First-principles data

Crystal  Symmetry  Theory  Remark  Result
NbP  P-6m2  GGA-PBE  doubtful  Drude plasma energy (in the basal plane) 1.887 eV
CoCu  P4/nmm  GGA-PBE  -  Drude plasma energy (in the basal plane) 6.566 eV; Drude plasma energy (along c) 5.744 eV; resistivity times mean free path, ρλ (mean over directions) 6.971 10⁻¹⁶ Ω m²; resistivity times mean free path, ρλ (in the basal plane) 6.217 10⁻¹⁶ Ω m²; resistivity times mean free path, ρλ (along c) 9.203 10⁻¹⁶ Ω m²; Poisson's ratio (Hill average) 0.313
Al2CaSi2  P-3m1  GGA-PBEsol  doubtful  Drude plasma energy (in the basal plane) 2.623 eV
B2 FeCo  Pm-3m  GGA-PBEsol  -  Drude plasma energy (in the basal plane) 6.379 eV; Drude plasma energy (along c) 6.385 eV; resistivity times mean free path, ρλ (in the basal plane) 7.143 10⁻¹⁶ Ω m²; resistivity times mean free path, ρλ (along c) 7.155 10⁻¹⁶ Ω m²